Calculated properties

1. MgGa3 [P4/mmm]: PET-OMAD-S (machine-learned potential) mean atomic volume 18 Å3/atom
2. BaSi2 [P63mc]: r2SCAN average DOS within approximately ±0.2 eV of the Fermi level 0.155 states/eV per atom, ab-plane unscreened plasma frequency 1.755 eV, Drude ħω_p (c-axis component) 1.715 eV, product of resistivity and electron mean free path, averaged over directions 76.67 10⁻¹⁶ Ω m², ab-plane ρ × λ 75.17 10⁻¹⁶ Ω m², ρλ along the c-axis 79.86 10⁻¹⁶ Ω m²